HT-LCO | DFT (PBEsol) | softest optical mode frequency at q = 0 (negative if unstable) 247.1 1/cm